DFT results

Crystal	Case	Method	Remark	Theoretical mean position of the lowest impurity band in the minority spin channel within the gap above E$_{VBM}$ [eV]	Theoretical bottom of the lowest in-gap impurity band (minority spin) above the VBM [eV]	Theoretical top of the lowest minority-spin impurity-derived gap band above E$_{v}$ [eV]	Lowest in-gap impurity-band occupancy (minority spin) [%]	Mn character of the lowest minority spin in-gap impurity band [%]	Share of the lowest minority-spin intragap impurity band carried by the host atoms adjacent to the Mn dopant [%]
Mn-doped 3C-SiC (F-43m) with 3.12% of the C sites substituted (1.5×10²¹ cm⁻³)	neutral dopants repeated periodically, r2SCAN lattice constants of the undoped host, site symmetry m (Cs), SOC neglected	r²SCAN	not checked against measurements; another form is close in energy, and other methods may prefer it; the valence band edge is ill-defined	0.23	0.03	0.41	100	51	15